Calculated properties

CaZrP2 in R-3m by r2SCAN → unscreened Drude plasma energy 2.06 eV, lowest unscreened intraband plasma energy over electric-field directions 1.78 eV, position of the lowest plasmon resonance 16.93 eV, solar energy absorption of an opaque layer 59 %, daylight transmittance of a 10 nm film 41 %, spectral width of the hyperbolic regime 0.00 eV
monoclinic KY₂NbO₆ in C2/m, monoclinic by r2SCAN → conduction-band effective mass 5.30 m0
Na3In3VCl8 in R-3m by r2SCAN+U+rVV10 → mean V spin magnetic moment including the spin polarization it induces 3 μ_B
monoclinic USnSe₄ in C2/m, monoclinic by r2SCAN+rVV10 → average volume per atom 28.5 A^3/atom
orthorhombic Ni₃S₂ (trinickel disulphide) in Cmcm, orthorhombic by r2SCAN → n(Ni 3d) per atom summed over filled states 8.8, occupied Ni 3d band center relative to the Fermi level -2.17 eV, n(S 3p) per atom summed over filled states 4.6, occupied S 3p band center relative to the Fermi level -5.86 eV
LiAgPa2S6 in R3 by r2SCAN shifted to the HSE06 gap → ordinary refractive index at 589 nm 3.63, nc(589 nm) 3.79
orthorhombic NbNi₂Pd in Pmmn, orthorhombic by r2SCAN → unscreened Drude plasma energy 3.57 eV, lowest unscreened intraband plasma energy over electric-field directions 2.85 eV, position of the lowest plasmon resonance 10.11 eV, solar energy absorption of an opaque layer 40 %, daylight transmittance of a 10 nm film 12 %, spectral width of the hyperbolic regime 0.00 eV
Sc6Ge2BiTe3 in C2/m by r2SCAN → Bi quadrupolar coupling magnitude 42.0 MHz, highest Bi NQR frequency 7.00 MHz
hexagonal CaFe₆Ge₆ in P6/mmm, hexagonal by r2SCAN → highest spin moment in any atom-centred sphere 2.55 μ_B, energy change from the most favourable altermagnetic order to the most favourable competing order -305 meV per magnetic atom
tetragonal LaTiAlGe₂ in I4̄m2, tetragonal by r2SCAN → electric field gradient Vzz at La -3.80 ×10²¹ V/m², electric field gradient asymmetry η at the lanthanum nucleus 0.00, La quadrupolar coupling magnitude 18.9 MHz, highest La NQR frequency 4.06 MHz, electric field gradient Vzz at Ti -3.12 ×10²¹ V/m², electric field gradient asymmetry η at the titanium nucleus 0.00
orthorhombic CuNiPtO₄ in Imma, orthorhombic by r2SCAN+U → electric field gradient Vzz at Cu -20.5 ×10²¹ V/m², electric field gradient asymmetry η at the copper nucleus 0.02, Cu quadrupolar coupling magnitude 109 MHz, highest Cu NQR frequency 54.5 MHz, electric field gradient Vzz at Ni 1.64 ×10²¹ V/m², electric field gradient asymmetry η at the nickel nucleus 0.02
rhombohedral La₂BiSe in R3̄m, rhombohedral by r2SCAN+rVV10 → unscreened Drude plasma energy 3.43 eV, lowest unscreened intraband plasma energy over electric-field directions 3.38 eV, position of the lowest plasmon resonance 1.17 eV, width of the transparency window above the plasmon 0.00 eV, solar energy absorption of an opaque layer 64 %, daylight transmittance of a 10 nm film 48 %